Computed values

| Compound | Case | Functional | Remark | Result |
|---|---|---|---|---|
| Nb at the Σ13 symmetric tilt grain boundary of bcc Mo with boundary plane (431) and tilt axis [-111] | solute on the Mo site 2.3 Å away from the interface plane, boundary area of 1.01 nm² per solute atom | r²SCAN | this method missed its lab check | E_seg relative to a substitutional site in bulk Mo (negative if bound) 0.13 eV |
| Ta at the coincidence interface of Mo(110) with Ta-terminated WC-type TaN(0001) | solute on the most compressed Mo site, one per 1.05 nm², 15:14 cell match, 0.4° rotation, TaN strain 1.4% and -0.7% | r²SCAN | not checked against measurements; an idealized interface, with no sites tried inside the TaN | E_seg relative to a substitutional site in bulk Mo (negative if bound) 0.04 eV |
| Mg segregant at the Ti-terminated Mo(110)/TiN(111) coincidence interface | one solute atom per 0.98 nm², with TiN strained 0.2% and -2.7% to fit a 14:13 surface-cell match at 0.8° rotation | GGA-PBEsol | not checked against measurements; an idealized interface, with no sites tried inside the TiN | impurity segregation energy from substitutional solution in bulk molybdenum, energetically most favourable site (negative if bound) -0.01 eV |
| Si at the Mo(110)/α-quartz SiO₂(0001) coincidence interface with O-terminated SiO₂ | one solute atom per 1.19 nm², with SiO₂ strained -0.9% and -4.3% to fit a 17:6 surface-cell match at 4.7° rotation | r²SCAN | not checked against measurements; an idealized interface, with no sites tried inside the SiO2; the partner has distorted | impurity segregation energy from substitutional solution in bulk molybdenum, energetically most favourable site (negative if bound) -0.63 eV |